Computed values

Within HSE, the germanium–calcium complex (GeY–CaY) in cubic yttrium oxide in Ia3̄ (minimum-energy configuration at every charge state) (remark: not checked against measurements) is found to have a relaxation volume (charge +2, Fermi level at the valence band top) of -2.1 Å³ and a relaxation volume (charge +2, Fermi level at the conduction band bottom) of 7.2 Å³.
Within GGA-PBEsol, interstitial Au in ZrSiO4 in I41/amd (in the lowest form on its migration path) (remark: a rival form or path lies close; not checked against measurements) is found to have a relaxation volume (charge -1, Fermi level at the valence band top) of 14.0 Å³ and a relaxation volume (charge -1, Fermi level at the conduction band bottom) of 9.9 Å³.
Platinum at the indium position (PtIn) in indium phosphide (minimum-energy configuration at every charge state) was studied in HSE (remark: the spin is unsure), where its relaxation volume (charge -1, Fermi level at the valence band top) equals -14.1 Å³, its relaxation volume (charge -1, Fermi level at the conduction band bottom) equals -28.3 Å³, its slope of the formation energy with tensile biaxial strain in the (001) plane (charge -1, Fermi level at the valence band top, minimum over orientations) equals 17 meV/%, its slope of the formation energy with tensile biaxial strain in the (001) plane (charge -1, Fermi level at the valence band top, maximum over orientations) equals 76 meV/%, its slope of the formation energy with tensile strain under uniaxial stress along [110] (charge -1, Fermi level at the valence band top, minimum over orientations) equals -25 meV/% and its slope of the formation energy with tensile strain under uniaxial stress along [110] (charge -1, Fermi level at the valence band top, maximum over orientations) equals 42 meV/%.
Within GGA-PBEsol, a molybdenum-vacancy complex (VNi–MoNi) in nickel (in the most stable geometry along its diffusion pathway) (remark: a rival form or path lies close; the same calculation in RPBE missed its lab check) is found to have a relaxation volume of 0.7 Å³.
Within DD-r2SCAN, the magnesium–chlorine complex (MgSi–ClC) in 4H-silicon carbide (minimum-energy configuration at every charge state) (remark: not checked against measurements) is found to have a relaxation volume (charge 0) of 16.7 Å³, a slope of the formation energy with tensile biaxial strain in the (001) plane (charge 0) of -444 meV/%, a slope of the formation energy with tensile strain under uniaxial stress along [100] (charge 0, minimum over orientations) of -225 meV/% and a slope of the formation energy with tensile strain under uniaxial stress along [100] (charge 0, maximum over orientations) of -148 meV/%.
The vacancy–nitrogen complex (V_Al–Nᵢ) in tantalum trialuminide in I4/mmm (vacant Al 2b site, D0_22 (TiAl3-type) lattice) was studied in r²SCAN, where its relaxation volume (256-site supercell) equals 2.6 Å³, its distance from the defect atom to the nearest Al atom equals 1.98 Å, its distance from the N defect atom to the center of the vacant site equals 1.93 Å and its Bader charge of the N defect atom equals -2.29 e.
Within r²SCAN, the sulfur–aluminum complex (SO–AlHf) in baddeleyite-type hafnium oxide (minimum-energy configuration at every charge state) (remark: not checked against measurements) is found to have a relaxation volume (charge +3, Fermi level at the valence band top) of 0.9 Å³, a relaxation volume (charge +3, Fermi level at the conduction band bottom) of 3.5 Å³, a slope of the formation energy with tensile biaxial strain in the (001) plane (charge +3, Fermi level at the valence band top) of -106 meV/% and a slope of the formation energy with tensile strain under uniaxial stress along [100] (charge +3, Fermi level at the valence band top) of 62 meV/%.
Within DD-r2SCAN, the vacancy–boron complex (VN–BSi) in disilicon dinitride oxide in Cmc2₁ (minimum-energy configuration at every charge state) (remark: the pair may not be bound; not checked against measurements) is found to have a relaxation volume (charge -2, Fermi level at the valence band top) of 3.9 Å³, a relaxation volume (charge -2, Fermi level at the conduction band bottom) of -16.3 Å³, a slope of the formation energy with tensile biaxial strain in the (001) plane (charge -2, Fermi level at the valence band top) of -19 meV/% and a slope of the formation energy with tensile strain under uniaxial stress along [100] (charge -2, Fermi level at the valence band top) of -64 meV/%.
Interstitial N next to a vacancy of Mo in Al8Mo3 in C2/m (vacancy on the 4i Mo site, cell with β = 101°) was studied in r²SCAN, where its relaxation volume (220-site supercell) equals 0.9 Å³, its distance from the defect atom to the nearest Al atom equals 1.90 Å and its distance from the N defect atom to the center of the vacant site equals 1.74 Å.
Within HSE, a bromine interstitial (Brᵢ) in theta-alumina (in the most stable geometry along its diffusion pathway) (remark: not checked against measurements) is found to have a relaxation volume (charge +1, Fermi level at the valence band top) of 19.0 Å³ and a relaxation volume (charge +1, Fermi level at the conduction band bottom) of 26.2 Å³.
The indium–fluorine complex (InGa–FN) in gallium nitride (minimum-energy configuration at every charge state) was studied in DD-r2SCAN (remark: not checked against measurements), where its relaxation volume (charge +2, Fermi level at the valence band top) equals 12.7 Å³, its relaxation volume (charge +2, Fermi level at the conduction band bottom) equals 24.7 Å³, its slope of the formation energy with tensile biaxial strain in the (001) plane (charge +2, Fermi level at the valence band top) equals -313 meV/%, its slope of the formation energy with tensile strain under uniaxial stress along [100] (charge +2, Fermi level at the valence band top, minimum over orientations) equals -120 meV/% and its slope of the formation energy with tensile strain under uniaxial stress along [100] (charge +2, Fermi level at the valence band top, maximum over orientations) equals -98 meV/%.
The beryllium–beryllium complex (BeC–BeC) in cubic diamond (carbon) (minimum-energy configuration at every charge state) was studied in DD-r2SCAN, where its relaxation volume (charge -1, Fermi level at the valence band top) equals 6.9 Å³, its relaxation volume (charge -1, Fermi level at the conduction band bottom) equals 6.0 Å³, its slope of the formation energy with tensile biaxial strain in the (001) plane (charge -1, Fermi level at the valence band top, minimum over orientations) equals -388 meV/%, its slope of the formation energy with tensile biaxial strain in the (001) plane (charge -1, Fermi level at the valence band top, maximum over orientations) equals -346 meV/%, its slope of the formation energy with tensile strain under uniaxial stress along [110] (charge -1, Fermi level at the valence band top, minimum over orientations) equals -309 meV/% and its slope of the formation energy with tensile strain under uniaxial stress along [110] (charge -1, Fermi level at the valence band top, maximum over orientations) equals -75 meV/%.
The vacancy–beryllium complex (VZn–BeZn) in zinc oxide (in the most stable geometry along its diffusion pathway) was studied in GGA-PBEsol (remark: a rival form or path lies close; not checked against measurements), where its relaxation volume (charge -2, Fermi level at the valence band top) equals -12.0 Å³ and its relaxation volume (charge -2, Fermi level at the conduction band bottom) equals -15.2 Å³.
The sulfur–magnesium complex (SO–MgSi) in alpha-quartz silica in P3₂21 (minimum-energy configuration at every charge state) was studied in DD-r2SCAN (remark: not checked against measurements), where its relaxation volume (charge 0) equals 11.1 Å³, its slope of the formation energy with tensile biaxial strain in the (001) plane (charge 0) equals -6 meV/%, its slope of the formation energy with tensile strain under uniaxial stress along [100] (charge 0, minimum over orientations) equals -75 meV/% and its slope of the formation energy with tensile strain under uniaxial stress along [100] (charge 0, maximum over orientations) equals 47 meV/%.
Within r²SCAN, the zirconium–carbon complex (ZrGa–CO) in β-gallium oxide (minimum-energy configuration at every charge state) (remark: the pair may not be bound; not checked against measurements) is found to have a relaxation volume (charge +1, Fermi level at the valence band top) of 11.6 Å³, a relaxation volume (charge +1, Fermi level at the conduction band bottom) of 18.8 Å³, a slope of the formation energy with tensile biaxial strain in the (001) plane (charge +1, Fermi level at the valence band top) of -369 meV/% and a slope of the formation energy with tensile strain under uniaxial stress along [100] (charge +1, Fermi level at the valence band top) of -127 meV/%.
Within DD-r2SCAN, Al on Ge's site next to As on Ge's site in rutile GeO2 in P42/mnm (in its lowest form at each charge) (remark: not checked against measurements) is found to have a relaxation volume (charge 0) of -1.6 Å³, a slope of the formation energy with tensile biaxial strain in the (001) plane (charge 0) of 21 meV/% and a slope of the formation energy with tensile strain under uniaxial stress along [100] (charge 0) of 5 meV/%.
Within r²SCAN, the vacancy–beryllium complex (VAs–BeGa) in CuAu-I ordered In₀.₅Ga₀.₅As (ordered alloy, lowest-energy configuration for each charge state) (remark: not checked against measurements) is found to have a relaxation volume (charge 0) of -22.0 Å³, a slope of the formation energy with tensile biaxial strain in the (001) plane (charge 0) of 121 meV/%, a slope of the formation energy with tensile strain under uniaxial stress along [100] of the tetragonal cell (charge 0, minimum over orientations) of -17 meV/% and a slope of the formation energy with tensile strain under uniaxial stress along [100] of the tetragonal cell (charge 0, maximum over orientations) of 136 meV/%.
S trapped at a vacancy of Ti in Ti5Si3 in P63/mcm (the lowest of the inequivalent Ti sites, S next to 5 Ti) was studied in r²SCAN (remark: rough, from a coarse k-mesh), where its relaxation volume equals 7.5 Å³.
Be on Al's site next to O on N's site in wurtzite AlN in P63mc (in its lowest form at each charge) was studied in HSE (remark: not checked against measurements), where its relaxation volume (charge 0) equals -4.1 Å³, its slope of the formation energy with tensile biaxial strain in the (001) plane (charge 0) equals 53 meV/%, its slope of the formation energy with tensile strain under uniaxial stress along [100] (charge 0, minimum over orientations) equals 0 meV/% and its slope of the formation energy with tensile strain under uniaxial stress along [100] (charge 0, maximum over orientations) equals 56 meV/%.
Lead at the zinc position (PbZn) in zinc selenide (minimum-energy configuration at every charge state) was studied in r²SCAN (remark: not checked against measurements), where its relaxation volume (charge 0) equals 26.6 Å³, its slope of the formation energy with tensile biaxial strain in the (001) plane (charge 0) equals -90 meV/% and its slope of the formation energy with tensile strain under uniaxial stress along [110] (charge 0) equals -45 meV/%.
The tantalum–germanium complex (TaZr–GeZr) in monoclinic zirconia (minimum-energy configuration at every charge state) was studied in HSE (remark: not checked against measurements), where its relaxation volume (charge -1, Fermi level at the valence band top) equals 3.3 Å³, its relaxation volume (charge -1, Fermi level at the conduction band bottom) equals 3.8 Å³, its slope of the formation energy with tensile biaxial strain in the (001) plane (charge -1, Fermi level at the valence band top) equals -94 meV/% and its slope of the formation energy with tensile strain under uniaxial stress along [100] (charge -1, Fermi level at the valence band top) equals -64 meV/%.
Within r²SCAN, a nickel interstitial (Niᵢ) in magnesium oxide (in the most stable geometry along its diffusion pathway) (remark: a rival form or path lies close; not checked against measurements) is found to have a relaxation volume (charge +2, Fermi level at the valence band top) of 23.6 Å³ and a relaxation volume (charge +2, Fermi level at the conduction band bottom) of 43.2 Å³.
The platinum–bismuth complex (PtSi–BiSi) in silicon (minimum-energy configuration at every charge state) was studied in r²SCAN (remark: the spin is unsure), where its relaxation volume (charge +1, Fermi level at the valence band top) equals 14.8 Å³, its relaxation volume (charge +1, Fermi level at the conduction band bottom) equals 12.0 Å³, its slope of the formation energy with tensile biaxial strain in the (001) plane (charge +1, Fermi level at the valence band top) equals -114 meV/%, its slope of the formation energy with tensile strain under uniaxial stress along [110] (charge +1, Fermi level at the valence band top, minimum over orientations) equals -113 meV/% and its slope of the formation energy with tensile strain under uniaxial stress along [110] (charge +1, Fermi level at the valence band top, maximum over orientations) equals 6 meV/%.
The silicon–nitrogen complex (SiAl–NO) in rhombohedral perovskite lanthanum aluminate (minimum-energy configuration at every charge state) was studied in DD-r2SCAN (remark: rough, as the host's stress is far from linear; not checked against measurements), where its relaxation volume (charge +1, Fermi level at the valence band top) equals -2.3 Å³ and its relaxation volume (charge +1, Fermi level at the conduction band bottom) equals -3.6 Å³.
Within HSE, a calcium interstitial (Caᵢ) in anatase (titanium dioxide) (in the most stable geometry along its diffusion pathway) (remark: a rival form or path lies close; not checked against measurements) is found to have a relaxation volume (charge +2, Fermi level at the valence band top) of 15.2 Å³ and a relaxation volume (charge +2, Fermi level at the conduction band bottom) of 14.7 Å³.
Within r²SCAN, Si on Hf's site next to Si on Hf's site in HfSiO4 in I41/amd (in its lowest form at each charge) (remark: not checked against measurements) is found to have a relaxation volume (charge 0) of -10.9 Å³, a slope of the formation energy with tensile biaxial strain in the (001) plane (charge 0) of 116 meV/%, a slope of the formation energy with tensile strain under uniaxial stress along [100] (charge 0, minimum over orientations) of -121 meV/% and a slope of the formation energy with tensile strain under uniaxial stress along [100] (charge 0, maximum over orientations) of 231 meV/%.
Cl trapped at a vacancy of Ta in Ta2C in P-3m1 (Cl next to 3 Ta and 3 C) was studied in r²SCAN (remark: rough, from a coarse k-mesh), where its relaxation volume equals 3.5 Å³.
S on Ta's site in rock-salt TaC in Fm-3m was studied in r²SCAN (remark: not checked against measurements), where its relaxation volume equals 0.4 Å³, its slope of the formation energy with tensile biaxial strain in the (001) plane equals -14 meV/% and its slope of the formation energy with tensile strain under uniaxial stress along [100] equals -6 meV/%.
Within r²SCAN, one S atom captured by the Ta monovacancy in tantalum nitride in P6̄2m (lowest-energy Ta site, S coordinated by 1 Ta and 3 N) (remark: rough, from a coarse k-mesh) is found to have a relaxation volume of 2.1 Å³.
Within DD-r2SCAN, Mo on Ge's site in diamond-cubic Ge in Fd-3m (in its lowest form at each charge) (remark: the spin is unsure) is found to have a relaxation volume (charge -1, Fermi level at the valence band top) of 4.3 Å³, a relaxation volume (charge -1, Fermi level at the conduction band bottom) of -3.5 Å³, a slope of the formation energy with tensile biaxial strain in the (001) plane (charge -1, Fermi level at the valence band top, minimum over orientations) of -35 meV/%, a slope of the formation energy with tensile biaxial strain in the (001) plane (charge -1, Fermi level at the valence band top, maximum over orientations) of -7 meV/%, a slope of the formation energy with tensile strain under uniaxial stress along [110] (charge -1, Fermi level at the valence band top, minimum over orientations) of -17 meV/% and a slope of the formation energy with tensile strain under uniaxial stress along [110] (charge -1, Fermi level at the valence band top, maximum over orientations) of -4 meV/%.
Chromium at the aluminum position (CrAl) in aluminum arsenide (minimum-energy configuration at every charge state) was studied in DD-r2SCAN (remark: not checked against measurements), where its relaxation volume (charge +1, Fermi level at the valence band top) equals 0.2 Å³, its relaxation volume (charge +1, Fermi level at the conduction band bottom) equals -2.8 Å³, its slope of the formation energy with tensile biaxial strain in the (001) plane (charge +1, Fermi level at the valence band top) equals -1 meV/% and its slope of the formation energy with tensile strain under uniaxial stress along [110] (charge +1, Fermi level at the valence band top) equals 0 meV/%.
Migration of the argon interstitial in zirconium disilicide in Cmcm (equilibrium site Ar in place of an ejected Si, saddle of highest energy on the (010) in-plane path, Ar with 2 nearest Zr and 6 nearest Si, host Si moved off lattice sites) was studied in r²SCAN (remark: rough, from a coarse k-mesh), where its relaxation volume equals 29.3 Å³.